First-principles data

Ho2Mn2O7 in Fd-3m
functional: PBE+U
remark: 4f levels left out
computed gap between occupied and unoccupied bands at the sampled k-points (may overestimate the band gap, reported as 0 below 0.1 eV): 1.02 eV

Gd2Ni12As7 in P-6
functional: PBE+U
computed gap between occupied and unoccupied bands at the sampled k-points (may overestimate the band gap, reported as 0 below 0.1 eV): 0.00 eV

Rb2Bi2Co2O7 in C2/m
functional: PBE+U
computed gap between occupied and unoccupied bands at the sampled k-points (may overestimate the band gap, reported as 0 below 0.1 eV): 1.30 eV

NaCoSi2O6 in C2/c
functional: PBE+U
computed gap between occupied and unoccupied bands at the sampled k-points (may overestimate the band gap, reported as 0 below 0.1 eV): 1.51 eV